First-principles data

a-InGaZnO4 cooled at a rate of 270 × 10¹² K/s, O atom (bonded to 3 In; 3.24 Å from the defect) at an O vacancy (charge 0; the missing O was bonded to 1 In, 1 Ga and 2 Zn; nearest metals Ga at 1.7 Å, In at 1.8 Å, Zn at 2.5 Å, Zn at 2.6 Å and Ga at 3.4 Å) | HSE06 on r2SCAN geometries (remark: such values missed their lab check; a learned potential made the glass) | ¹⁷O quadrupole coupling constant (C_Q): 3.45 MHz